DFT results

Within r²SCAN+rVV10 on rev-vdW-DF2 geometries, an ordered monolayer of the carboxylic acid C7HF5O2 (R-COOH → RCOO* + H*, R = pentafluorophenyl, H* on a surface anion) on uncovered (110) surface of TiO2 with the rutile structure (2.61 molecules per nm², 1 per cell) (remark: this kind of calculation missed its lab check; sensitive to the slab's thickness; such changes were mostly too negative) is found to have a coating-induced vacuum level shift without band bending of -0.70 eV.

The band of the bend of OH bonded to two Al (the higher in wavenumber of 2 such; one mode per cell) at the reacting site after the step O-H* + RuCp2 → O-Ru(C5H5)* + CpH on hydroxylated (0001) surface of α-Al2O3 at a bridging OH coverage of 15.3 nm⁻² (1.4 nm² cell) was studied in r²SCAN+rVV10 (remark: such values missed their lab check in r2SCAN+rVV10; the product may have lower forms; less sure, as it couples to atoms that were held), where its ν̃_harm equals 802 cm^-1.

Within HSE06 on r²SCAN geometries, oxygen on the arsenic sublattice at the As-core 90° Shockley partial dislocation in aluminum arsenide (F-43m) (Burgers vector 1/6⟨112⟩, line along ⟨110⟩, glide plane (111), core structure: glide set, with the double-period reconstruction, one defect per 16.1 Å of line) (remark: not checked against measurements; includes the potential of a charged line, which depends on the cell) is found to have a (-1/-3) transition level above the bulk valence band maximum for the defect at the dislocation core of 1.31 eV.

Within HSE06 on r²SCAN geometries, a Ga atom (neighbours O at 1.84, 1.89 and 1.91 Å; H at 1.52 Å; nearest metal Ga at 2.68 Å; 1.52 Å from the defect) at an O vacancy holding one H (charge -1; as H on metal; the missing O was bonded to 2 In and 2 Ga; nearest metals In at 1.8 Å, Ga at 2.0 Å, In at 2.1 Å, Ga at 2.5 Å and Ga at 3.7 Å) in amorphous InGaO_x (In/Ga = 1/2) (remark: such values missed their lab check; a learned potential made the glass; metals trap two of the electrons, and in HSE06 such forms are almost never as stable as charge +1; the sign means little, as η is near 1) is found to have a gallium-71 quadrupolar coupling C_Q of 28.4 MHz and an electric field gradient asymmetry parameter of 0.93.